{"formula": "ScPd/N-terminated diamond(001) interface", "xc": "r2SCAN with HSE06 band edges", "remark": "this method failed its lab check", "electron barrier [eV]": 3.72, "hole barrier [eV]": 1.58}
{"formula": "Pmmn Cu3Al(100) on Pnma SrCaSi(100)", "xc": "r2SCAN+rVV10 with HSE06 band edges", "remark": "this method failed a lab check: a barrier's change between two metals on one substrate", "electron barrier [eV]": 0.63, "hole barrier [eV]": 0.21}
{"formula": "MoIr₃/GaN(0001) interface", "xc": "r2SCAN with HSE06 band edges", "remark": "this method failed its lab check", "electron barrier [eV]": 1.47, "hole barrier [eV]": 1.68}
{"formula": "amorphous Er₀.₇Zn₀.₃O₁.₃₅/Si gate stack", "xc": "r2SCAN with hybrid band edges", "remark": "a learned potential made the glass; this method failed its lab check; 4f levels left out", "electron barrier [eV]": 0.82, "hole barrier [eV]": 2.91}
{"formula": "ErSi/InP(001) interface", "xc": "r2SCAN with HSE06 band edges", "remark": "this method failed a lab check: a barrier's change between two contacts on one III–V crystal; this method failed a lab check: a barrier's change between two nitrides or other such compounds on Si or Ge; 4f levels left out", "electron barrier [eV]": 0.16, "hole barrier [eV]": 1.18}
{"formula": "CuGa₂/AlSb(001) interface", "xc": "r2SCAN with HSE06 band edges", "remark": "this method failed its lab check", "electron barrier [eV]": 0.99, "hole barrier [eV]": 0.58}
{"formula": "TiH₂/β-Ga₂O₃(100) interface", "xc": "r2SCAN with HSE06 band edges", "remark": "this method failed its lab check", "electron barrier [eV]": 0.34, "hole barrier [eV]": 3.85}
{"formula": "tetragonal Pt₂Si(100)/orthorhombic RuGa₂(111) stack", "xc": "r2SCAN+rVV10 with HSE06 band edges", "remark": "this method failed a lab check: a barrier's change between two metals on one substrate", "electron barrier [eV]": 0.96, "hole barrier [eV]": -0.37}
{"formula": "amorphous Hf0.7Al0.3O1.85 on 4H-SiC", "xc": "r2SCAN with hybrid band edges", "remark": "a learned potential made the glass; this method failed a lab check: barrier for electrons", "electron barrier [eV]": 1.073}
{"formula": "PdTe/BAs(001) interface", "xc": "r2SCAN with HSE06 band edges", "remark": "this method failed its lab check", "electron barrier [eV]": 1.53, "hole barrier [eV]": 0.23}
{"formula": "Zr-terminated CaZrO₃(010) with an In(101) overlayer", "xc": "r2SCAN+rVV10 with HSE06 band edges", "electron barrier [eV]": 1.91}
{"formula": "Er₃Si₅/Si(001) interface, with segregated Cl", "xc": "r2SCAN with HSE06 band edges", "remark": "this method failed its lab check; 4f levels left out", "electron barrier [eV]": 0.28, "hole barrier [eV]": 0.84}